DFT results

We ran r2SCAN's bands fitted to HSE06's (with spin-orbit coupling) on Ag1 Sc1 Se2 in R-3m, rhombohedral (temperature: 600, bands: hse06, doping: 21) and found that its bandgap of the input band structure (HSE06 with spin-orbit coupling, negative if the bands overlap) is 1.79 eV.
When Mo1 Se4 Si1 in P-3m1, trigonal (temperature: 300, bands: hse06, doping: 20) is calculated with r2SCAN's bands fitted to HSE06's (with spin-orbit coupling), the bandgap of the input band structure (HSE06 with spin-orbit coupling, negative if the bands overlap) is 0.38 eV.
We ran r2SCAN's bands fitted to HSE06's (with spin-orbit coupling) on Cd2 Ni3 O8 in C2/m, monoclinic (temperature: 600, bands: hse06, doping: 21) and found that its bandgap of the input band structure (HSE06 with spin-orbit coupling, negative if the bands overlap) is 2.13 eV.
We ran r2SCAN's bands fitted to HSE06's (with spin-orbit coupling) on rhombohedral GeTe and found that its bandgap of the input band structure (HSE06 with spin-orbit coupling, negative if the bands overlap) is 0.61 eV.
When Sc1 Si1 Te3 in R-3, rhombohedral (temperature: 900, bands: hse06, doping: 19) is calculated with r2SCAN's bands fitted to HSE06's (with spin-orbit coupling), the bandgap of the input band structure (HSE06 with spin-orbit coupling, negative if the bands overlap) is 1.05 eV.
When P4 Se3 in Pnma, orthorhombic is calculated with r2SCAN's bands fitted to HSE06's (with spin-orbit coupling), the bandgap of the input band structure (HSE06 with spin-orbit coupling, negative if the bands overlap) is 2.74 eV.
When Cs1 Sc1 Se2 in R-3m, rhombohedral (temperature: 600, bands: hse06, doping: 21) is calculated with r2SCAN's bands fitted to HSE06's (with spin-orbit coupling), the bandgap of the input band structure (HSE06 with spin-orbit coupling, negative if the bands overlap) is 2.06 eV.
When K2 Sb2 Se6 Zr1 in C2/m, monoclinic (temperature: 600, bands: hse06, doping: 21) is calculated with r2SCAN's bands fitted to HSE06's (with spin-orbit coupling), the bandgap of the input band structure (HSE06 with spin-orbit coupling, negative if the bands overlap) is 1.65 eV.